Compound & Space group & Case & Functional & Mean P–Ga distance (defect P to 3 Ga neighbours) [angstrom] \\
\hline
wurtzite GaN & P63mc & As on N's site next to P on N's site, charge +2, C1 symmetry & PBEsol at r²SCAN's lattice & 2.254 \\